baddeleyite-type hafnium dioxide, F-on-O substitution complexed with a Si-on-Hf substitution, charge 0, spin 1/2, on the O site with 3 Hf at a mean 2.08 Å, about C1 symmetry, nucleus: O with 1 Si at 1.72 Å and 3 Hf at 2.19 to 2.37 Å, 1.72 Å from the atom with the most spin by DD-PBE0 on HSE06 geometries => isotropic ¹⁷O hyperfine coupling a -44.9 MHz, axial ¹⁷O hyperfine coupling b (A∥ = a + 2b) -6.31 MHz, quadrupole coupling eQVzz/h of ¹⁷O -3.01 MHz, net spin on the atom (in its Voronoi cell) 0.042 electrons
monoclinic ZrO2 in P21/c, Co on Zr's site, charge +1, spin 2, about C1 symmetry, nucleus: O with 1 Co at 2.08 Å and 3 Zr at 2.11 to 2.23 Å, 2.08 Å from the atom with the most spin by hybrid DFT (HSE06) (remark: a lower, rearranged state exists; the ground state is unsure) => isotropic ¹⁷O hyperfine coupling a -15.7 MHz, axial ¹⁷O hyperfine coupling b (A∥ = a + 2b) -4.47 MHz, quadrupole coupling eQVzz/h of ¹⁷O -2.10 MHz, field-gradient asymmetry η 0.35, net spin on the atom (in its Voronoi cell) 0.101 electrons, net s spin on the atom (in its PAW sphere) 0.008 electrons
α-aluminium oxide, Cd-on-Al substitution, charge +1, spin 1, about C3 symmetry, nucleus: O with 3 Al at 1.88 to 2.01 Å and 1 Cd at 2.15 Å, with the most spin, mean of 3 alike by hybrid DFT (HSE06) => isotropic ¹⁷O hyperfine coupling a -16.1 MHz, axial ¹⁷O hyperfine coupling b (A∥ = a + 2b) -23.8 MHz, quadrupole coupling eQVzz/h of ¹⁷O -4.64 MHz, field-gradient asymmetry η 0.63, net spin on the atom (in its Voronoi cell) 0.278 electrons, net s spin on the atom (in its PAW sphere) 0.006 electrons
hafnium zirconate in Pc, #7, Ta-on-Hf substitution complexed with H at an interstitial site, polar orthorhombic phase, Hf and Zr in alternate (001) planes, charge +1, spin 1/2, about C1 symmetry, nucleus: O with 1 Hf at 2.12 Å, 2 Zr at 2.15 to 2.23 Å and 1 Ta at 2.22 Å, 2.22 Å from the atom with the most spin by hybrid DFT (HSE06) (remark: this charge is never the stable one) => isotropic ¹⁷O hyperfine coupling a 0.21 MHz, axial ¹⁷O hyperfine coupling b (A∥ = a + 2b) -3.64 MHz, quadrupole coupling eQVzz/h of ¹⁷O 0.76 MHz, field-gradient asymmetry η 0.57, net spin on the atom (in its Voronoi cell) 0.036 electrons, net p spin on the atom (in its PAW sphere) 0.009 electrons
monoclinic gallia, Mg-on-Ga substitution complexed with a Sn-on-Ga substitution, charge +1, spin 1/2, on the Ga site with 6 O at a mean 2.00 Å and the Ga site with 6 O at a mean 2.00 Å, about C1 symmetry, nucleus: O with 3 Ga at 1.85 to 1.93 Å, 2.76 Å from the atom with the most spin by DD-PBE0 on HSE06 geometries => isotropic ¹⁷O hyperfine coupling a -5.31 MHz, axial ¹⁷O hyperfine coupling b (A∥ = a + 2b) -5.72 MHz, quadrupole coupling eQVzz/h of ¹⁷O 6.66 MHz, net spin on the atom (in its Voronoi cell) 0.029 electrons